Calculated properties

unsupported 6-cation-layer (001) slab cleaved from ferroelectric o-HfO2 (Pca21), polar axis c, 1×2 cell, with 2 × (OH⁻ added on the positive face and H⁺ added on the negative face), doped with 1 Y for Hf and 1 interstitial H per 52 Å² cell, dopants in the outermost cation layer at the polarization's positive face
functional: r2SCAN on r2SCAN+rVV10 geometries
remark: not checked against measurements
solution energy (taking up bixbyite Y2O3 and H2O and giving off monoclinic HfO2): -1.277 eV per Y